First-principles data

- Hf2ZrC2N in P-3m1, (10-10) surface, 11.3 Å film: DFT (PBEsol) workfunction 4.34 eV
- SrRh2Sn2 in I4/mmm, (100) face, 6.6 Å thick layer: rev-vdW-DF2 workfunction 3.93 eV
- V4Cr5 in I4/mmm, (110) face, 12.2 Å thick layer: DFT (PBEsol) workfunction 4.88 eV
- Pd3AuSn, (001) film, about 9 Å thick (on the ordered crystal's own axes): mTASK workfunction 4.42 eV
- Ti4Nb4Zn in I4/mmm, (100) face, 18.7 Å thick layer: r2SCAN meta-GGA workfunction 3.53 eV
- Fe4CoGa in P4/mmm, (101) face, 10.8 Å thick layer: HSE06 hybrid DFT workfunction 3.91 eV
- IrRh4 in R-3m, (10-11) face, 4.6 Å thick layer: N12 workfunction 4.84 eV
- Nb10Mo in C2/m, (001) face, 12.3 Å thick layer: HSE06 hybrid DFT workfunction 3.78 eV
- Pd2Si in P4/nmm, (100) face, 9.3 Å thick layer: TM workfunction 4.66 eV [observed: Pd2Si (P-62m): work function 5.1 eV (approximate mid-value of reported values)]
- V4Rh5, (100)-oriented film, thickness ≈ 8 Å, indexed as {110} in the underlying cubic cell, Ru substituted for the outermost Rh: HSE12 workfunction 3.84 eV
- L1₂-ordered Pd3Ag, (111) face, 6.8 Å thick layer: r2SCAN+SOC workfunction 5.06 eV
- Ni3AuSb8 in R-3, (0001) face, 3.6 Å thick layer: HSE06 hybrid DFT workfunction 4.28 eV
- IrZn2Ge in P63/mmc, (0001) surface, 8.2 Å film: HSE06 hybrid DFT workfunction 3.87 eV
- Cu2NiAsS4 in I-42m, (100) face, 7.8 Å thick layer: HSE06 hybrid DFT workfunction 5.22 eV
- Ti3ZnN in P63/mmc, (10-10) surface, 4.9 Å film: r2SCAN meta-GGA workfunction 4.30 eV
- TiNb2C in P63/mmc, (10-10) face, 13.3 Å thick layer: HISS workfunction 3.31 eV